DFT results

formula & symmetry & method & result \\
\hline
La2Ag3Zn4Al & #115 & r2SCAN & average net Bader charge per La atom 1.55 e; average net Bader charge per Ag atom -0.78 e; average net Bader charge per Zn atom -0.32 e; average net Bader charge per Al atom 0.54 e \\
Y4Rh9Ga5 & #166 & r2SCAN & average net Bader charge per Y atom 1.72 e; average net Bader charge per Rh atom -0.92 e; average net Bader charge per Ga atom 0.29 e \\
Mg4RuPtSi2 & #187 & r2SCAN & average net Bader charge per Mg atom 1.54 e; average net Bader charge per Ru atom -2.94 e; average net Bader charge per Pt atom -3.05 e; average net Bader charge per Si atom -0.09 e \\
tetragonal phosphorus pentachloride & - & r2SCAN+rVV10 & average net Bader charge per P atom 2.55 e; average net Bader charge per Cl atom -0.51 e \\
Zr4CS & #12 & r2SCAN & average net Bader charge per Zr atom 0.96 e; average net Bader charge per C atom -2.18 e; average net Bader charge per S atom -1.67 e \\
Sr2GeO4 & I4/mmm & r2SCAN & average net Bader charge per Sr atom 1.59 e; average net Bader charge per Ge atom 2.50 e; average net Bader charge per O atom -1.42 e \\
Li6CrO5Br & #119 & r2SCAN+U & average net Bader charge per Li atom 0.90 e; average net Bader charge per Cr atom 2.07 e; average net Bader charge per Br atom -0.87 e; average net Bader charge per O atom -1.31 e \\
HfV2H4 & #88 & r2SCAN & average net Bader charge per Hf atom 1.75 e; average net Bader charge per V atom 0.62 e; average net Bader charge per H atom -0.75 e \\